Q: What does mBEEF give for GeO (space group #51)?
A: The computed smallest direct gap is 0.542 eV.

Task: estimate the revPBE0 result for AsCd6Cs3P5Rb3 (space group #157) (-2.25% [1-100] uniaxial strain).
Answer: computed smallest direct gap 1.474 eV

Q: What does r²SCAN+D4 give for Cu4Se5Si2Te (space group #8)?
A: The computed smallest direct gap is 0.209 eV.

Task: estimate the HSE03 result for Al2O6Te (space group #162).
Answer: computed smallest direct gap 3.487 eV

Task: estimate the EV93 result for Al2GeTe (space group #122) (at 4 gigapascals).
Answer: computed smallest direct gap 1.320 eV

Q: What does mBJ give for Sc2Sn2O7 (space group Fd-3m)?
A: The computed smallest direct gap is 4.420 eV.

Q: What does rev-vdW-DF2 give for Mo3S2Te6W (space group #44)?
A: The computed smallest direct gap is 0.656 eV.

Q: What does HSE give for At2Pb (space group #166)?
A: The computed smallest direct gap is 2.068 eV.

Task: estimate the M06-SX result for CH4N2Te (space group P21212) (at 0.5 GPa).
Answer: computed smallest direct gap 3.169 eV and hole mass (harmonic mean over directions) 0.763 m_e

Q: What does HSE give for YGaI2Cl2 (space group P-1) (+2% biaxial strain in the (001) plane)?
A: The computed smallest direct gap is 2.618 eV.

Q: What does BEEF-vdW give for La2N3OTa (space group #71)?
A: The computed smallest direct gap is 0.462 eV.

Q: What does GGA-PBEsol give for BC4CuN4 (space group #215) (biaxially strained by +2% in the (110) plane)?
A: The computed smallest direct gap is 3.353 eV.